Task: estimate the r²SCAN result for the titanium nickel silicide TiNiSi4 (R-3m) (+1.5% uniaxial deformation along [11-20], cell otherwise fixed).
Answer: electronic density of states near the Fermi level (within about 0.2 eV) 0.333 states/eV per atom, total energy per atom referenced to zero strain 2.393 meV per atom and tension-positive uniaxial stress 3.420 GPa

Q: What does SevenNet-l3i5 (machine-learned potential) give for the cesium rubidium selenide CsRb3Se2 (P-4m2) (in the CsRb3S2 lattice)?
A: The softest optical mode frequency at q = 0 (negative if unstable) is 46.25 cm^-1.

Q: What does PBEsol give for Sr2Fe2OS2Cl2 (I4/mmm) (remark: without LO-TO splitting)?
A: The ω_max(Γ) is 355 cm^-1.

Task: estimate the LDA result for the Ta-Rh-Ir compound TaRhIr2 (P4/mmm).
Answer: electronic density of states near the Fermi level (within about 0.2 eV) 0.407 states/eV per atom and mean Fermi speed 6.010 10⁵ m/s

Q: What does r²SCAN give for the yttrium indium telluride YInTe2 (R-3m)?
A: The ρ_calc is 5.585 g/cm³, the average nearest-neighbor distance is 3.181 Å, the length of lattice vector a is 4.417 Å, the c is 24.23 Å and the average of the 6 shortest interatomic distances from the Te site is 3.259 Å.

Q: What does PET-OMAD-S (machine-learned potential) give for BeMgCd2Te4 (Cm)?
A: The speed of sound (shear waves, polycrystal) is 1.735 km s⁻¹ and the elastic-constant Debye temperature T_D is 185.2 K.

Q: What does r²SCAN give for the cesium gallium hydride CsGaH2 (Cmcm)?
A: The average electron effective mass is 0.15 m0.

Task: estimate the HSE06 result for W2AlC (P63/mmc).
Answer: atomic volume 13.1 Å^3/atom

Q: What does PBEsol give for the V-Ru-Zn compound V2Ru3Zn (P4/mmm) (-0.8% uniaxial deformation along [001])?
A: The electronic density of states near the Fermi level (within about 0.2 eV) is 0.659 states/eV per atom, the total energy per atom referenced to zero strain is 0.714 meV per atom and the tension-positive uniaxial stress is -2.074 GPa.

Task: estimate the r²SCAN result for the Mg-Rh-Cu-Ga compound MgRhCuGa (F-43m) (in the MgRhPdGa lattice).
Answer: average nearest-neighbor distance 2.649 Å and average of the 8 shortest interatomic distances from the Cu site 2.649 Å

Q: What does HSE06 give for the lead cadmium tin antimonide PbCdSn2Sb4 (I-4) (-0.8% isotropic strain within the (001) plane)?
A: The calculated band gap E_g is 0.00 eV.

Q: What does LDA give for the Hf-In-Ga compound Hf4InGa (C2/m) (in the Ti4InGa lattice)?
A: The calculated band gap E_g is 0.00 eV.

Q: What does r²SCAN give for the indium tungsten oxide In6WO12 (R-3) (-2.4% uniaxial deformation along [0001])?
A: The average Poisson strain is 0.834 %.

Q: What does PBEsol give for the La-Au-Zn-In compound LaAuZn2In (F222) (remark: doubtful: the k-mesh, or the interpolation on it, may be too coarse)?
A: The length of lattice vector a is 6.131 Å and the cell parameter along the b axis is 6.152 Å.

Task: estimate the PET-OMat-S (machine-learned potential) result for HfZrCoNi (Amm2) (+2% biaxial strain in the (001) plane).
Answer: softest optical mode frequency at q = 0 (negative if unstable) 113.3 cm^-1

Task: estimate the PBEsol result for CdGa2O6Si (R3).
Answer: bulk modulus B 203 GPa